Computed values

At the HSE level, Hf-site Al near the a-HfO₂/a-SiO₂ interface (0.2 Å from interface 2 in a-HfO₂, coordinated by 7 O) (remark: one site in one model; this method missed its lab check) shows an isotropic hyperfine coupling constant A_iso of the 17O nucleus with the most spin density, charge state 0 of -63.2 MHz. At the HSE level, O interstitial in the interfacial region of amorphous Al₂O₃ on the (-201) surface of β-Ga₂O₃ (0.7 Å into the β-Ga2O3 from interface 1, bonded to 1 Al + 1 Ga + 1 O at charge +1, bonded to 3 Al at charge -2) (remark: one site in one model; the defect moves or rebonds away from this site; its depth differs with its charge; this method missed its lab check) shows an isotropic hyperfine coupling constant A_iso of the 17O nucleus with the most spin density, charge state -1 of -50.8 MHz. According to HSE, Al-on-Si substitution near the SiO₂/polar Al₀.₂₅Ga₀.₇₅N interfaces (3.8 Å into amorphous SiO₂ from interface 2 (N face, (000-1), of Al₀.₂₅Ga₀.₇₅N), site bonded to 4 O) (remark: one site in one model; this method missed its lab check) has an isotropic hyperfine coupling constant A_iso of the 17O nucleus with the most spin density, charge state 0 of -33.1 MHz. According to HSE, interstitial-type O defect near the boundary of non-crystalline ZrO₂ on non-crystalline Al₂O₃ (5.3 Å into amorphous ZrO₂ from interface 1, bonded to 1 O + 2 Zr at charge +2 and to 3 Zr at charge -2) (remark: one site in one model; its depth differs with its charge; this method missed its lab check) has an isotropic hyperfine coupling constant A_iso of the 17O nucleus with the most spin density, charge state -1 of -86.7 MHz. At the HSE level, interstitial O near the interface of amorphous HfO2 on amorphous In2O3 (2.3 Å into the amorphous In2O3 from interface 2, bonded to 1 In + 1 O at charge +2, bonded to 3 In at charge -2) (remark: one site in one model; this method missed its lab check) shows an isotropic hyperfine coupling constant A_iso of the 17O nucleus with the most spin density, charge state +2 of -25.7 MHz. According to HSE, Hf-site In near the a-HfO₂/a-InGa₃Zn₂O₈ interface (1.4 Å from interface 2 in a-HfO₂, coordinated by 6 O) (remark: one site in one model; this method missed its lab check) has an isotropic hyperfine coupling constant A_iso of the 17O nucleus with the most spin density, charge state 0 of -70.8 MHz. At the HSE level, Hf-site Ga near the a-HfO₂/a-In₃GaZn₂O₈ interface (1.4 Å from interface 1 in a-HfO₂, coordinated by 6 O) (remark: one site in one model; this method missed its lab check) shows an isotropic hyperfine coupling constant A_iso of the 17O nucleus with the most spin density, charge state 0 of -49.8 MHz.